DFT results

When LiPbAs in P4/nmm is calculated with PET-OMAD-S+D3(BJ) (machine-learned potential), the formation energy per atom is -0.36 eV per atom.

When KInCl4 in I4_1/a, No. 88 is calculated with GGA-PBEsol, the formation energy per atom is -1.47 eV per atom.

We ran rVV10 on TlClBr2 in P1 and found that its formation energy per atom is -0.77 eV per atom.

We ran DFT-LDA on NaGaSe2O8 in C2/m and found that its formation energy per atom is -1.38 eV per atom.

When Ti4ZrRh in P4/mmm is calculated with r²SCAN+SOC, the formation energy per atom is -0.29 eV per atom.

We ran MACE-MPA-0 (machine-learned potential) on Ti2Pt2Cu2InAl in P-4m2, No. 115 and found that its formation energy per atom is -0.59 eV per atom.

We ran HSE06 hybrid DFT on Cs2AuH in R-3m, No. 166 and found that its formation energy per atom is -0.20 eV per atom.

When Hf4SnS6Se4 in P3m1, No. 156 is calculated with HSE06+D3(BJ) (remark: doubtful: it includes the strain energy of another functional's geometry), the formation energy per atom is -1.49 eV per atom.

When TiPdCuAu in I-4m2, No. 119 is calculated with GGA-PBEsol, the formation energy per atom is -0.39 eV per atom.

When Mg3Rh2Ni in Cmmm, No. 65 is calculated with GGA-PBEsol, the formation energy per atom is -0.31 eV per atom.

When YAuSn in P6_3mc, No. 186 is calculated with r²SCAN+SOC, the formation energy per atom is -0.95 eV per atom.

When La2AuSi3 in P-6m2, No. 187 is calculated with optB88-vdW, the formation energy per atom is -0.72 eV per atom.